First-principles data

La6P5S (space group C2/m)
functional: r2SCAN+rVV10
band center ε_3p − E_F of occupied S states: -4.01 eV

ordered LaTe0.25S0.75 (space group P6_3/mmc)
functional: r2SCAN+rVV10
band center ε_5p − E_F of occupied Te states: -3.47 eV
number of electrons in occupied 3p states per S atom: 4.5
band center ε_3p − E_F of occupied S states: -4.67 eV

Y4GeS3 (space group I4/mmm)
functional: r2SCAN
band center ε_3p − E_F of occupied S states: -5.27 eV

Mn2PuSe4 (space group Cmcm)
functional: r2SCAN
band center ε_4p − E_F of occupied Se states: -3.05 eV